Computed values

When the (001) facet of Fe₂IrRh₆ in C2/m (12.9 Å thick film) is calculated with DFT-r2SCAN, the mean distance to the nearest neighbour is 2.622 Å, the distance between the film's outermost nuclei is 10.90 Å and the shortest distance between two atoms is 2.584 Å.
When the (110) facet of W₂MoCo₃ in Pmm2 (4.3 Å thick film) is calculated with DFT-r2SCAN, the mean distance to the nearest neighbour is 2.362 Å, the distance between the film's outermost nuclei is 2.253 Å and the shortest distance between two atoms is 2.305 Å.